First-principles data

Compound & Space group & System & Functional & Remark & Result \\
\hline
a Ge vacancy with added 3 H near the interface of pseudomorphic Si0.5Ge0.5 on Si(001) & - & 3.5 Å into the Si0.5Ge0.5 from interface 1 & r2SCAN & one site in one model; not checked against measurements & binding energy (positive if bound) relative to 3 separate atoms of interstitial H 8.1 Å into the Si0.5Ge0.5 (Fermi level at mid-gap of Si0.5Ge0.5) 5.56 eV; binding energy (positive if bound) relative to 3 separate atoms of interstitial H 8.1 Å into the Si0.5Ge0.5 (Fermi level at the CBM of Si0.5Ge0.5) 4.72 eV \\
fluorinated rutile SnO2(110), with 9.3 F per nm² & - & ligand transfer F* + HBr → Br* + HF, which hands Br to a top Sn atom (originally bonded to 5 O and 1 F), 1.29 nm² cell & RPBE//r2SCAN+rVV10 & r2SCAN+rVV10 missed its lab check on barriers; sensitive to the slab's thickness & energy barrier from the adsorbed state 1.09 eV; energy of the TS referenced to the separated reactants 1.10 eV; barrier for the reverse step, starting from the adsorbed products 1.25 eV \\
amorphous Ga-Zn-O with Ga:Zn = 1:2 & - & O atom (bonded to 1 Ga and 3 Zn; 4.00 Å from the defect) at interstitial H (charge +1; as a hydroxyl; nearest metals Zn at 2.3 Å, Zn at 2.4 Å, Ga at 2.5 Å, Zn at 2.5 Å and Zn at 2.5 Å) & r2SCAN & such values missed their lab check; a learned potential made the glass & nuclear quadrupole coupling constant C_Q of ¹⁷O -3.45 MHz; asymmetry parameter η of the electric field gradient tensor 0.05 \\
Ag substituting for one Si atom 4.5 Å below the Si-terminated (10$\bar{1}$1) surface of MoSi$_2$ in its hexagonal form & - & - & r2SCAN+rVV10 on rescaled rev-vdW-DF2 geometries & the same calculation in rev-vdW-DF2 missed its lab check on pure metals & substitution energy of Ag for Si relative to bulk Ag and bulk Si 2.71 eV \\
C & Fd-3m & Mg on C's site next to a vacancy of C, charge -3, spin 1/2, about Ci symmetry, nucleus: C with 4 C at 1.53 to 1.55 Å, 4.45 Å from the atom with the most spin, mean of 2 alike & r2SCAN on HSE06 geometries & - & Voronoi spin population of the atom 0.010 electrons \\
a-InGaZnO (In:Ga:Zn = 4:1:1) & - & O atom (bonded to 2 In and 2 Ga at 1.83 to 2.45 Å), pristine, quenched model 6 & r2SCAN & such values missed their lab check; a learned potential made the glass & nuclear quadrupole coupling constant C_Q of ¹⁷O -3.58 MHz; asymmetry parameter η of the electric field gradient tensor 0.63 \\
amorphous InGaZnO4 with 6.9 OH per nm² & - & band of the bend of OH bonded to Ga and In (one mode per cell) at the reacting site after the step O-H* + O-HfCl3* → (O)2HfCl2* + HCl (earlier: HfCl4 binds at O-H and loses Cl as HCl), 1.2 nm² cell & PBEsol & such values missed their lab check in r2SCAN+rVV10; one small patch, and a learned potential made the glass; the product may have lower forms & harm. freq. 796 cm-1 \\
anatase TiO2 with 1 In for Ti and 1 F for O in 16 formula units & - & lowest arrangement found, stress-free, space group Pmm2, the ideal anatase cell's axes a ≤ b & LDA & not checked against measurements; includes local shifts around the defects & mean polar displacement Δ_Ti along a 0.000 Å; avg. Ti polar shift ∥ b 0.000 Å; avg. Ti polar shift ∥ c 0.017 Å; polarization estimated from nominal ionic charges 1.8 μC cm⁻² \\